orthorhombic ordered Hg0.8Zn0.2Se0.8Te0.2 (No. 44) by Stillinger-Weber (force field) -> bulk elastic modulus 53 GPa
cubic InAgZnCa (No. 216) by HSE -> bulk elastic modulus 52 GPa
Cu2GeSe3 (P31m) by PET-OMat-S (machine-learned potential) -> bulk elastic modulus 58 GPa
monoclinic AlGa2P2As (No. 8) by DFT-LDA -> bulk elastic modulus 86 GPa
monoclinic ZnMnSr2O2Te2 (No. 8) by GGA-PBEsol -> bulk elastic modulus 51 GPa
K2CoO2F (P-3m1) by HSE -> bulk elastic modulus 104 GPa
RbCdP (P4/nmm) by GGA-PBEsol -> bulk elastic modulus 29 GPa
monoclinic Y2TeSeF2 (No. 12) by PET-MAD-S 1.6 (machine-learned potential) -> bulk elastic modulus 67 GPa
rhombohedral HgCaAsCl (No. 166) by PET-OMAD-S+D3(BJ) (machine-learned potential) -> bulk elastic modulus 50 GPa
tetragonal Pd2PtAg (No. 123) by PET-OMAD-S (machine-learned potential) -> bulk elastic modulus 185 GPa
orthorhombic ordered Hg0.75Cd0.25Se0.25Te0.75 (No. 25) by Stillinger-Weber (force field) -> bulk elastic modulus 44 GPa
tetragonal Al5AuLa (No. 123) by PET-OMAD-S (machine-learned potential) -> bulk elastic modulus 82 GPa
Cs3KH4O4 (P1) by r²SCAN -> bulk elastic modulus 21 GPa
Ti2ZnAl3 (Cmmm) by PET-OMat-S (machine-learned potential) -> bulk elastic modulus 101 GPa
rhombohedral Au3Cd2Si (No. 166) by DFT-LDA -> bulk elastic modulus 139 GPa
ZrNb2C2 (R-3m) by MACE-MPA-0 (machine-learned potential) -> bulk elastic modulus 243 GPa
orthorhombic Sc2SSe2 (No. 71) by PET-OMAD-S (machine-learned potential) -> bulk elastic modulus 52 GPa
Pb3Ge2Si (P3m1) by PET-OMat-S (machine-learned potential) -> bulk elastic modulus 40 GPa
trigonal Zn2HgS2Te (No. 156) by DFT-LDA -> bulk elastic modulus 65 GPa
tetragonal Cu8Ge (No. 139) by SevenNet-0 (machine-learned potential) -> bulk elastic modulus 133 GPa
Na2ZnO2 (I4/mmm) by GGA-PBEsol -> bulk elastic modulus 49 GPa
Cu2MnSnOSe3 (Cm) by GGA-PBEsol -> bulk elastic modulus 72 GPa
Ta3VN2 (P3m1) by PET-OMat-S (machine-learned potential) -> bulk elastic modulus 247 GPa
Sc2Se2O6ClF (Pm) by GGA-PBEsol -> bulk elastic modulus 43 GPa
tetragonal AuNiPdTi (No. 119) by EAM (force field) -> bulk elastic modulus 137 GPa
trigonal Ti4W3Ta2 (No. 164) by MACE-MPA-0 (machine-learned potential) -> bulk elastic modulus 149 GPa
rhombohedral ordered Mg0.2Hg0.4Zn0.4Te (No. 160) by PET-OMat-S (machine-learned potential) -> bulk elastic modulus 36 GPa
cubic GaTlMg6N (No. 216) by HSE -> bulk elastic modulus 54 GPa
trigonal PbTlYI6 (No. 149) by BLYP -> bulk elastic modulus 10 GPa
triclinic Hg3As2I2 (No. 2) by rVV10 (remark: doubtful: it relaxed to a cell whose proportions differ from the given one's by over 8%) -> bulk elastic modulus 24 GPa
tetragonal Tl2GeCl5Br (No. 107) by PET-OMAD-S (machine-learned potential) -> bulk elastic modulus 18 GPa
rhombohedral ordered Cd0.25Zn0.75O (No. 160) by Hartree-Fock -> bulk elastic modulus 134 GPa